Computed values

fluorinated wurtzite ZnO(10-10), with 11.9 F per nm², ligand transfer F* + HfCl4 → Cl* + HfFCl3, which hands Cl to a top Zn atom (originally bonded to 4 F and 1 O), 1.34 nm² cell by r2SCAN+rVV10 (remark: the saddle may be that of another motion; the surface is metastable, as it has a lower form) → Cl-Zn distance at the transition state (a bond that the reaction forms) 2.31 Å, Hf-F distance at the transition state (a bond that the reaction forms) 2.18 Å, Hf-Cl distance at the transition state (a bond that the reaction breaks) 3.33 Å, F-Zn distance at the transition state (a bond that the reaction breaks, shorter of two) 2.04 Å, F-Zn distance at the transition state (a bond that the reaction breaks, longer of two) 2.10 Å, lower bound on the transition state's imaginary frequency 39 cm-1